First-principles data

Compound; System; Method; Proportion of Br 4p character in the extra electron's orbital at the rearranged anion geometry [%]; Proportion of Al 3p character in the extra electron's orbital at the rearranged anion geometry [%]; Proportion of Al 3s character in the extra electron's orbital at the rearranged anion geometry [%]; Attached-electron orbital fraction outside the space of occupied free-atom shells at the rearranged anion geometry [%]; RMS radius of the excess-electron orbital in the rearranged anion [Å]
gaseous [AlBr3]2; name: aluminium tribromide dimer; ωB97M-V//ωB97X-D3(BJ); 50; 23; 16; 10; 2.4